Calculated properties

formula	symmetry	method	result	observed
ScNiP	F-43m	DFT-r2SCAN	formation energy per atom -1.14 eV/atom	-
wurtzite cuprous hydride	-	DFT-r2SCAN	ρ 6.78 g/cc; E_hull (compound itself excluded from the hull) 116 meV/atom	density = 6.38 g/cm³ (wurtzite (B4))
HgInSbTe	R3m	DFT-PBEsol	full-QHA αV/3 at 300 K (PBEsol) 6.0 ppm/°C; PBEsol thermal expansion mode cancellation ratio −α_neg/α_pos at 300 K 44 %	-
NaAgTe6	Pm-3m	r2SCAN+rVV10	formation energy per atom -0.21 eV/atom	-